Computed values

Within PBEsol+SOC, a (001)-oriented film of yttrium monosulfide (YS) (approximately 11 Å thick, with Lu on the outermost Y sites) is found to have a workfunction of 2.54 eV.
A neutral C vacancy (next to 2 Ti and 4 V) in TiVC (I-4m2) (30-atom cell) was studied in PBEsol (remark: doubtful: the average over energy may be far from the value at the Fermi level itself, and can even change the other way), where its near-Fermi-level density of states (DOS, window half-width ≈ 0.4 eV) equals 0.699 states/eV per atom.